free-standing HfO2 slab (parent phase: non-polar orthorhombic Pbcn, orientation: (111), cation layers: 5), indexed on a 4.9 × 5.7 × 5.2 Å cell, at +3% biaxial strain, bare by r2SCAN+rVV10 (remark: not checked against measurements) -> mean cation Bader charge QB in cation layer 1 from the surface, averaged over the upper and lower faces 2.61 e, mean cation Bader charge QB in cation layer 2 from the surface, averaged over the upper and lower faces 2.67 e, mean cation Bader charge QB in cation layer 3 from the surface, averaged over the upper and lower faces 2.67 e
Hf0.5Zr0.5O2:La (Pca2₁, 6.25% cation-site substitution, 1.56% of O sites vacant for charge balance), (001) film at +1% biaxial strain, one quasi-random Hf15Zr15La2O63 cell by LDA (remark: not checked against measurements) -> lattice parameter a 5.277 angstrom, b 5.072 angstrom, lattice parameter c 5.024 angstrom
a-InGaZnO4 (cooling rate 3 K/ps), In atom (bonded to 5 O; 2.97 Å from the defect) at interstitial H (charge +1; as a hydroxyl; nearest metals Zn at 2.4 Å, Zn at 2.5 Å, In at 2.6 Å, Ga at 2.9 Å and In at 3.0 Å) by r²SCAN (remark: not checked against measurements; a learned potential made the glass; includes a lasting rearrangement of the glass; without the cell's charged background, about 0.2 eV higher per unit of positive charge; with the core hole its sign may differ) -> initial-state contribution to the In 1s binding energy shift from the average over In atoms in the defect-free film 0.09 eV, initial-state ΔBE(In 1s) vs. the same atom without the defect 0.23 eV
gaseous ZrF4(AsH3), name: (arsine)tetrafluorozirconium by binary-encounter-Bethe (BEB) theory on Hartree-Fock orbitals with an ωB97M-V threshold (remark: not checked against measurements; Hartree-Fock's electronic state may differ from DFT's) -> total electron ionization cross section at 12 eV 0.0722 Å², total electron ionization cross section at 15 eV 0.451 Å², total electron ionization cross section at 20 eV 2.18 Å², total electron ionization cross section at 30 eV 5.83 Å², total electron ionization cross section at 50 eV 9.32 Å², total electron ionization cross section at 70 eV 10.6 Å²
NbO⁻ formation by electron attachment to gas-phase NbOBr with loss of a neutral bromine atom by B2GP-PLYP-D3(BJ)//ωB97X-D3(BJ) (remark: not checked against measurements; spin-contaminated) -> thermochemical reaction threshold ΔE(0 K) 2.90 eV
[Hf(OH)2(H2O)6]²⁺ + H3PO4 = [Hf(HPO4)(H2O)6]²⁺ + 2 H2O (aqueous), ligand, in any protonation state: phosphate by DLPNO-CCSD(T)/CBS//B3LYP-D4 plus ωB97M-V/SMD solvation with no outer waters (remark: not checked against measurements, and ωB97M-V/SMD's mean absolute error on binding constants is 8.1 log units) -> log Keq at 25 °C 9.6
amorphous SiO2 with a surface OH density of 4.1 nm⁻², reaction O-H* + SiH2I2 → O-SiHI2* + H2 (first ligand exchange), 1.45 nm² cell by HSE06-D3(BJ)//r2SCAN+rVV10 (remark: not checked against measurements; one patch of a glass that a learned potential made) -> energy change on reactant adsorption (adsorbed minus separated) -0.97 eV, energy of reaction ΔEr (reactants and products both separated) -1.24 eV, final-state energy with the by-product desorbed, referenced to the isolated reactants (best site found) -1.47 eV, energy of reaction with all products still adsorbed, relative to the isolated reactants -1.35 eV, ΔE_des (gaseous product) 0.10 eV
BH2N(C(CH3)(NCH3))(CH3)* → Me-amd* + BH2* on the Ni(111) surface, Me-amd: N,N'-dimethylacetamidinate by RPBE//rev-vdW-DF2 (remark: not checked against measurements) -> ΔEr (each adsorbed species calculated separately) 0.54 eV
alpha-alumina, O vacancy complexed with H at an interstitial site, charge -1, C1 symmetry, local vibrational mode: the 2nd highest of 3, a bend or wag of H across its bonds to Al and Al by HSE06 at r2SCAN's lattice -> mode frequency (harmonic) 1234 1/cm
zinc-blende indium arsenide in F-43m, No. 216, H at the As position, charge +2, H relaxed off the site, like an interstitial beside a vacancy, no free-carrier scattering, 1e20 defects/cm³ by r2SCAN + T-matrix and Boltzmann transport (remark: this method missed its lab check on dopants that give free carriers; the defect's scattering is probably a little low; the host's gap nearly or wholly closes in this functional) -> 300 K lattice thermal conductivity with phonon MFPs boundary-limited to 20 nm 2.22 W/m-K, 300 K lattice thermal conductivity with phonon MFPs boundary-limited to 100 nm 3.57 W/m-K, 300 K lattice thermal conductivity with phonon MFPs boundary-limited to 1000 nm 5.40 W/m-K
amorphous Al2O3 between Mo(110) electrodes with 6.2 more O per nm², Mo atom (bonded to 1 O at 2.14 Å, 8 Mo at 2.64 to 3.17 Å and 1 Nb at 3.13 Å; bonded to the added Nb; in the electrode's outer plane) at Nb on Al's site (2.1 Å into the amorphous Al2O3 from the electrode's outer plane) in a stack by r²SCAN (remark: one small model of the interface; the stack has a lower, rebuilt form) -> molybdenum net charge from Bader partitioning of the ground-state density 0.24 e
Ni atom dissolved interstitially in amorphous Al2O3, charge +1, mean over cells' lowest sites by r²SCAN (remark: a learned potential made the glass) -> Bader charge on the Ni atom 0.64 e, total spin moment of the cell 1 μB
tungsten disilicide in I4/mmm, No. 139, Ag at an interstitial site by PBEsol on r2SCAN geometries (remark: not checked against measurements; may not be converged with the cell's size) -> solution energy of Ag relative to bulk Ag 6.90 eV
the reaction SiH3OC(CH3)(CHC(CH3)(O))* → acac* + SiH3* on Si-terminated MnP-type RhSi(011) (axes b < a < c), acac: acetylacetonate by optB88-vdW//rev-vdW-DF2 (remark: the same calculation in rev-vdW-DF2 missed its lab check; a lower, chelated state may have been missed; DFT didn't follow the whole path) -> Ea from the adsorbed reactant 0.93 eV
aqueous conversion of [Pb(C2H6O7P2)(H2O)3] (square pyramidal, singlet, ligand bound by 2 phosphoryl O, protonated at alcohol O and phosphoryl O ×2) to [Pb(C2H6O7P2)(H2O)2] (seesaw, singlet, ligand bound by 2 phosphoryl O, protonated at alcohol O and phosphoryl O ×2), balanced by liquid water; ligand, in any protonation state: 1-hydroxyethane-1,1-diphosphonate by ωB97M-V/SMD//B3LYP-D4 with 12 explicit outer waters and a learned potential's vibrations (remark: not checked against measurements; unsure by about 10 kJ/mol) -> standard Gibbs free energy change at 25 °C 6.0 kJ mol⁻¹
HCl adsorbed on Pt(111), with a quarter layer of O in fcc hollows (2×2), coverage 0.94 per nm², intact by rev-vdW-DF2 (remark: not checked against measurements; at best metastable, as a reacted form is lower in r2SCAN+rVV10) -> adsorption energy, negative when adsorption is favourable -0.36 eV
atomic H adsorbed on θ-TaN(0001), with a full layer of NH in the places of the next N, coverage 1.12 per nm² by RPA@PBEsol//r2SCAN+rVV10 (remark: not checked against measurements; an idealized termination) -> adsorption energy, negative when adsorption is favourable -2.32 eV
calcium and niobium co-doped zinc blende GaN, 4.17 at.% Ca and 2.08 at.% Nb on the cation sublattice, stress-free, one quasi-random Ga45Ca2NbN48 cell by HSE06 on r2SCAN+rVV10 geometries (remark: not checked against measurements) -> energy referenced to the wurtzite polymorph 36.1 meV per formula unit
amorphous In-Ga-Zn-O (In:Ga:Zn = 10:1:1), O atom (bonded to 3 In and 1 Zn; 2.91 Å from the defect) at interstitial H (charge +1; as a hydroxyl; nearest metals In at 2.6 Å, In at 2.6 Å, Ga at 2.7 Å, In at 3.1 Å and Zn at 3.2 Å) by HSE06 on r2SCAN geometries (remark: such values missed their lab check; a learned potential made the glass; the sign means little, as η is near 1) -> ¹⁷O NMR quadrupolar coupling parameter C_Q 1.74 MHz
Si-doped rutile TiO2 (1 Si replacing Ti in 8 formula units), (110) film at +2% biaxial strain, space group C2, the ideal rutile cell's axes a ≤ b by PBEsol on r2SCAN+rVV10 geometries (remark: not checked against measurements; for one orientation of the dopants) -> site-averaged aa component of the O Born effective charge tensor -2.85 e, average Born effective charge of O along the b axis -2.85 e, site-averaged BEC of O along c -3.50 e
gas-phase dissociative electron attachment e⁻ + AlH3(NMe3) → AlH2(NMe3)⁻ + H by PBE0-D3(BJ)//ωB97X-D3(BJ) (remark: not checked against measurements) -> thermochemical reaction threshold ΔE(0 K) 3.36 eV
cadmium-doped wurtzite ZnO (25% of cation sites), (0001) film at -1% biaxial strain, one quasi-random Zn36Cd12O48 cell by r2SCAN+rVV10 -> mean Bader charge on Zn atoms 1.29 e, mean Bader charge on Cd atoms 1.21 e, mean Bader charge on O atoms -1.27 e
one Sc atom on a free-standing trigonal-prismatic (1H) WSe2 monolayer missing one Se atom from its upper face, at the transition state for passing through by r2SCAN+rVV10 -> height above the mid-plane of the sheet -0.84 angstrom, Bader charge on the Sc atom 1.50 e, Hirshfeld spin moment of Sc 0.19 μB, total spin moment of the cell 1 μB, nearest-neighbor Sc–Se distance 2.37 angstrom, nearest-neighbor Sc–W distance 2.59 angstrom
anatase cell of 8 TiO2 units in which gallium replaces 1 of the titanium atoms and chlorine replaces 1 of the oxygen atoms, lowest arrangement found, stress-free, space group P1 by GGA-PBEsol (remark: not checked against measurements) -> lowest zone-center optical phonon frequency of the 24-atom cell without LO-TO splitting 46 1/cm, max. optical phonon freq. at Γ (24-atom cell, no NAC) 834 1/cm
AlF* on Al-terminated Al3Ti(110) by detailed balance with unit sticking on optB88-vdW//rev-vdW-DF2 (remark: the same calculation in rev-vdW-DF2 missed its lab check on binding energies) -> desorption rate constant at 200 °C, log10(k/s⁻¹) -2.7, desorption rate constant at 300 °C, log10(k/s⁻¹) 0.4, desorption rate constant at 400 °C, log10(k/s⁻¹) 2.6
La4C2Br5 in Immm, No. 71, r2SCAN structure, axes a < b < c by LAK + Boltzmann transport with a constant relaxation time (remark: the same calculation in r2SCAN missed its lab check on Hall coefficients for a constant mean free path; without dispersion, so weakly bound layers or chains may lie too far apart; a component's sign depends on the scattering that is assumed; may not be converged; so anisotropic that a polycrystal's value can lie far from the mean; numerically unsure, as it hardly conducts in one direction) -> ordinary Hall effect (OHE) coefficient in a weak a-axis magnetic field at 295 K (negative for electrons) -86.0 ×10⁻¹⁰ m³/C, ordinary RH at 295 K (H ∥ b, low-field limit, negative if electron-like) -17.1 ×10⁻¹⁰ m³/C, RH (ordinary, B → 0, B ∥ c, T = 295 K, negative if electron-like) -23.6 ×10⁻¹⁰ m³/C, direction-averaged initial slope dρ_H/dB of the ordinary Hall resistivity at 295 K (negative if electron-like) -42.2 ×10⁻¹⁰ m³/C
the reaction N(CH3)2* → CH3NCH2* + H* on W(110) by harmonic transition-state theory on optB88-vdW//rev-vdW-DF2 (remark: the same calculation in rev-vdW-DF2 missed its lab check on barriers) -> log10 of the forward rate coefficient in s⁻¹ at 200 °C 7.8, log10 of the forward rate coefficient in s⁻¹ at 300 °C 8.7, log10 of the forward rate coefficient in s⁻¹ at 400 °C 9.3, base-10 logarithm of the per-site reverse rate constant in s⁻¹ at 300 °C and unit coverages 0.9
Ca-Si co-doped wurtzite GaN with 12.5% Ca and 12.5% Si on the cation sites, stress-free, one quasi-random Ga36Ca6Si6N48 cell by LDA (remark: not checked against measurements) -> lattice parameter a 3.194 angstrom, lattice parameter c 5.164 angstrom
Zn-Hf co-doped wurtzite AlN with 8.33% Zn and 8.33% Hf on the cation sites, (0001) film at 0% biaxial strain, one quasi-random Al40Zn4Hf4N48 cell by r2SCAN+rVV10 -> mean Bader charge on Al atoms 2.50 e, mean Bader charge on Zn atoms 1.09 e, mean Bader charge on Hf atoms 2.33 e, mean Bader charge on N atoms -2.37 e
[Zr(NH2O)(OH)(H2O)5]2+ (solvent: water), distorted dodecahedral, singlet, ligand bound by 1 O on N and 1 amine N; ligand, in any protonation state: hydroxylamine by B3LYP-D4/C-PCM with no outer waters -> highest normal-mode frequency (harmonic) 3831 1/cm
3C-SiC (F-43m) with Sb on 0.926% of the C sites (4.5×10²⁰ cm⁻³), periodic array of neutral dopants, at the undoped r2SCAN lattice, no spin-orbit coupling by TASK on r2SCAN geometries (remark: the same calculation in HSE06 missed its lab check) -> rigid-band electron optical effective mass of the undoped host at equal carrier density 0.308 m0, unscreened Drude plasma frequency of the pure host with equivalent rigid-band electron doping 1.42 eV
4H-silicon carbide, O at the C position complexed with P at the Si position, 4H polytype, charge +1, Cs symmetry by RPBE at r2SCAN's lattice -> mean separation of the defect's oxygen atom from 3 neighbouring silicon atoms 1.816 angstrom, mean separation of the defect's phosphorus atom from 3 neighbouring carbon atoms 1.848 angstrom